Computed values

| Formula | Space group | Case | Theory | Remark | Volume per atom [A^3/atom] |
|---|---|---|---|---|---|
| HgTa$_{8}$ | No. 139 | - | r2SCAN | - | 18.3 |
| Fe$_{5}$Cr$_{3}$ | No. 65 | under biaxial strain of +2% in the (001) plane | PBEsol | doubtful | 10.6 |
| ordered Ga$_{0.5}$Al$_{0.5}$As$_{0.125}$P$_{0.125}$Sb$_{0.75}$ | No. 8 | at 6 GPa | PBEsol | - | 24.8 |
| PdCo$_{2}$Pt | No. 156 | - | LDA | - | 12.6 |